Simulation summary

At the B3LYP-D4/C-PCM level, the first transition state in the aqueous cleavage of the Ge-Ge bond of GeH2(OH)-GeH3 (a cluster model of germanium) by HF2⁻ with NH4⁺ (3 further explicit waters, etchant at 1 mol/L, its parts already together, direct path with no adduct; at this point: Ge-F forms, Ge-Ge breaks and 2 H transfers) shows a Ge-Ge distance (bond to the leaving group) of 3.786 Å, a magnitude of the imaginary frequency of 38 cm-1, a Ge-F distance (forming bond) of 1.805 Å and an angle between the forming bond and the bond to the leaving group of 161 degrees.